DFT results

Formula & Space group & System & Method & Remark & Result & measured \\
\hline
Au$_{3}$Zn$_{2}$Al & No. 65 & at 10 GPa & HSE06 hybrid DFT & - & lowest optical-branch frequency at the BZ center (negative for an imaginary mode) 22.80 cm-1 & - \\
CuAu-I Ga$_{0.5}$Al$_{0.5}$As & - & at 8 GPa & r2SCAN meta-GGA & doubtful: two programs disagree under PBEsol & lattice thermal conductivity κ$_{L}$ along c at room temperature 47.51 W/m-K & Ga0.5Al0.5As (alloy, F-43m) at ambient pressure: thermal conductivity = 11 W/(m K) (alloy) \\
Mg2Y3In & P-3m1 & - & r2SCAN meta-GGA & - & ρ$_{ab}$ (phonon-limited, 300 K) 44.54 μΩ cm; phonon-limited resistivity along the c axis at room temperature 46.89 μΩ cm; λ$_{ep}$ 0.276; mean free path of electrons at room temperature 4.989 nm & - \\
ordered CsIn$_{0.5}$Ga$_{0.5}$Se$_{2}$ & No. 5 & - & HSE06 hybrid DFT & - & calculated band gap E$_{g}$ 3.20 eV & - \\
orthorhombic CsPbBr$_{3}$ & - & ε_[100] = -2.4%, uniaxial & DFT-LDA & - & E(ε) − E(0) 1.167 meV atom⁻¹; axial stress under uniaxial loading (tensile positive) -0.456 GPa & - \\
TiRhCo$_{2}$ & No. 139 & at 4.5 GPa & HSE06 hybrid DFT & without LO-TO splitting & highest Γ-point phonon frequency 267 cm-1 & - \\
CuGaW$_{2}$O$_{6}$ & No. 146 & +0.8% (0001) biaxial strain & HISS & - & average DOS within approximately ±0.2 eV of the Fermi level 0.371 states/eV per atom; E(ε) − E(0) 1.377 meV atom⁻¹; average in-plane stress (tensile positive) 2.532 GPa & - \\
zircon-type ScVO$_{4}$ & - & - & GGA-PBEsol & - & directionally averaged lattice thermal conductivity κ$_{L}$ at room temperature 3.805 W/m-K; in-plane (⊥ c) lattice thermal conductivity at room temperature 3.887 W/m-K; lattice thermal conductivity κ$_{L}$ along c at room temperature 3.641 W/m-K; mean κ$_{lat}$ of the monoisotopic crystal at room temperature 3.807 W/m-K & - \\
Zr$_{3}$As$_{2}$O$_{3}$ & No. 63 & - & DFT-LDA & - & calculated band gap E$_{g}$ 0.15 eV & - \\
LiHfNO & No. 59 & - & DFT-LDA & doubtful & directional harmonic mean hole mass ⟨1/m$_{h}$*⟩⁻¹ 0.430 m_e & - \\
Y2Ni2In & Immm & - & r2SCAN meta-GGA & - & average DOS within approximately ±0.2 eV of the Fermi level 0.679 states/eV per atom & - \\
InGa3As2Sb2 & R3m & - & GGA-PBEsol & without LO-TO splitting & highest Γ-point phonon frequency 251 cm-1 & - \\
Ga$_{2}$S$_{2}$Se & No. 9 & - & r2SCAN meta-GGA & - & lowest optical-branch frequency at the BZ center (negative for an imaginary mode) 65.27 cm-1 & - \\
AgAlF6 & R-3 & - & PBEsol+D3(BJ) & doubtful: a missing or small moment may come from starting with too little spin, or none & average DOS within approximately ±0.2 eV of the Fermi level 1.313 states/eV per atom & - \\
Co4ZrTaSi4 & Cmmm & -0.8% biaxial strain in the (001) plane & PET-MAD-S 1.6 (machine-learned potential) & without LO-TO splitting & highest Γ-point phonon frequency 564 cm-1 & - \\
BaYPt$_{2}$ & No. 123 & - & PET-MAD-S 1.6 (machine-learned potential) & without LO-TO splitting & highest Γ-point phonon frequency 173 cm-1 & - \\